Formula  Symmetry  Case  Theory  Remark  ¹⁰¹Ru isotropic hyperfine constant [MHz]  Axial component b of the ¹⁰¹Ru hyperfine tensor (A∥ = A_iso + 2b) [MHz]
diamond-cubic Ge  Fd-3m  Ru on Ge's site, at the measured lattice, charge -1, spin 1/2, about C3v symmetry, nucleus: Ru with 4 Ge at 2.34 to 2.37 Å, part of the defect and with the most spin  PBEsol on HSE06 geometries  transition-metal guests' couplings missed their lab check; sensitive to the k-mesh; rough, as it's sensitive to the k-mesh; the orbital term is left out, and may be large  3.26  -13.2
tetragonal strontium titanium trioxide  I4/mcm  ruthenium dopant on a titanium site (RuTi), charge +1, spin 3/2, about C1 symmetry, nucleus: Ru with 6 O at 1.90 to 1.96 Å, part of the defect and with the most spin  PBEsol on HSE06 geometries  transition-metal guests' couplings missed their lab check; some of the distortion may be the host's own; the orbital term is left out, and may be large  43.5  0.10
rutile tin(IV) oxide  -  ruthenium dopant on a tin site (RuSn), charge +1, spin 3/2, about D2h symmetry, nucleus: Ru with 6 O at 1.95 to 1.98 Å, part of the defect and with the most spin  HSE06  transition-metal guests' couplings missed their lab check; the orbital term is left out, and may be large  66.9  -1.48